Q: What does PET-OMat-S (machine-learned potential) give for VInCaF6 [P312, No. 149] (remark: without LO-TO splitting)?
A: The highest zone-center phonon is 474 cm-1.

Task: estimate the CHGNet 0.3.0 (machine-learned potential) result for Ru2La2GeSi [P4mm, No. 99] (at a pressure of 4 GPa) (remark: without LO-TO splitting).
Answer: highest zone-center phonon 254 cm-1